Crystal & Space group & Case & Theory & Resistivity at 300 K of a square wire 8 nm wide in r2SCAN, with any correction for spin-orbit coupling [μΩ cm] \\
\hline
V₉CN₈ & P-6m2 & spin-orbit: if heavy & r2SCAN meta-GGA & 46.3 \\
Sc4GeAs3 & Cmmm & spin-orbit: if heavy & r2SCAN meta-GGA & 42.8 \\